First-principles data

When monoclinic CrSeBr [#12] (parallel spin alignment) is calculated with GAM, the calculated band gap is 0.48 eV.
We ran SevenNet-0 (machine-learned potential) on orthorhombic FeMn2Si2 [#71] (remark: doubtful: it relaxed to a cell whose proportions differ from the given one's by over 8%) and found that its lowest optical phonon at the zone centre (negative if imaginary) is 65.51 cm⁻¹.
When tetragonal CS2 [#136] (+2.25% isotropic strain within the (001) plane) is calculated with rVV10, the calculated smallest direct gap is 2.764 eV.
We ran GFN1-xTB (tight binding) on Ti3HfC4 [Cmmm] (-1% biaxial strain in the (001) plane) and found that its energy relative to the unstrained cell is 2.944 meV/atom and its mean in-plane stress, positive in tension is -4.649 GPa.
We ran GFN1-xTB (tight binding) on trigonal GeSi5 [#164] (+2% uniaxial deformation along [0001], cell otherwise fixed) and found that its hole mass (harmonic mean over directions) is 0.240 m_e, its energy relative to the unstrained cell is 4.194 meV/atom and its uniaxial stress, positive in tension is 2.962 GPa.
When tetragonal FeIrPt6 [#139] (-1% isotropic strain within the (001) plane) is calculated with DFT-PBEsol, the lattice constant a is 3.822 Å, the lattice constant c is 15.77 Å, the density is 20.45 g/cm³, the mean distance to the nearest neighbour is 2.685 Å, the shortest distance from Ir to its first shell of neighbours is 2.678 Å and the longest distance from Ir to its first shell of neighbours is 2.703 Å.
We ran DFT-HSE06 on rhombohedral Pb2GeI6 [#166] (remark: doubtful: it includes the strain energy of another functional's geometry) and found that its formation energy is -0.65 eV/atom.
We ran MACE-MPA-0 (machine-learned potential) on trigonal Fe3Co2Pd [#164] and found that its elastic constant C44 is 61.55 GPa, its Poisson's ratio (Hill average) is 0.341, its longitudinal speed of sound in a polycrystal is 5.684 km/s, its transverse speed of sound in a polycrystal is 2.789 km/s and its elastic Debye temperature is 401.8 K.
We ran DFT-r2SCAN on hexagonal Ag2PbSiO4 [#187] and found that its hole mass (harmonic mean over directions) is 1.300 m_e.
When orthorhombic perovskite ZnGeO3 is calculated with WC, the calculated band gap is 1.99 eV.
When hexagonal Hf6Sb2As [#189] is calculated with PET-OMat-S (machine-learned potential), the elastic constant C44 is 68.15 GPa, the Poisson's ratio (Hill average) is 0.331, the longitudinal speed of sound in a polycrystal is 3.907 km/s, the transverse speed of sound in a polycrystal is 1.964 km/s and the elastic Debye temperature is 237.2 K.
When monoclinic Cd2ZnWO6 [#14] is calculated with DFT-r2SCAN, the mean electron effective mass is 0.78 m_e.
When monoclinic Ba2YZrO6 [#12] (at 5 GPa) is calculated with DFT-r2SCAN, the longest distance from Zr to its first shell of neighbours is 2.082 Å and the change in volume is -3.724 %.
We ran DFT-HSE06 on orthorhombic In2AlSb3 [#65] and found that its calculated band gap is 0.00 eV.
When monoclinic CaMnCl5 [#15] is calculated with DFT-PBEsol, the volume is 25.1 Å³/atom.
We ran DFT-r2SCAN on CsRbCd2SbAs [Amm2] and found that its formation energy is -0.53 eV/atom.
When tetragonal RbMg4Sb3 [#123] is calculated with AM05 (remark: doubtful), the static dielectric constant is 16.8.
We ran MACE-MPA-0 (machine-learned potential) on orthorhombic Li2CdSiSe2Te2 [#42] and found that its shear modulus (Hill average) is 12.00 GPa, its Young's modulus (Hill average) is 31.45 GPa, its Poisson's ratio (Hill average) is 0.311, its longitudinal speed of sound in a polycrystal is 3.214 km/s, its transverse speed of sound in a polycrystal is 1.684 km/s and its elastic Debye temperature is 185.0 K.
When PbMn2F6 [P-31m] (spins alternating (11-20) planes) is calculated with DFT-PBEsol, the net magnetic moment is 0.00 μB/atom.
We ran DFT-r2SCAN on rhombohedral Ca3Al2S5Se [#146] (remark: doubtful) and found that its hole mass (harmonic mean over directions) is 7.513 m_e.
When trigonal ZrSn2Te6 [#164] is calculated with r²SCAN+rVV10, the density of states within about 0.2 eV of the Fermi level is 0.279 states/eV per atom.
We ran PET-OMAD-S+D3(BJ) (machine-learned potential) on rhombohedral In4AlP4As [#160] and found that its formation energy is -0.20 eV/atom.
When orthorhombic CaYAg2Ga4 [#38] (-4.5% uniaxial deformation along [100], cell otherwise fixed) is calculated with LAK, the density of states within about 0.2 eV of the Fermi level is 0.260 states/eV per atom.
When K2TeBr4I2 [C2/m] (-3% biaxial strain in the (010) plane, other dimensions held) is calculated with DFT-HSE06, the mean distance to the nearest neighbour is 2.906 Å, the shortest distance from Te to its first shell of neighbours is 2.701 Å and the longest distance from Te to its first shell of neighbours is 2.918 Å.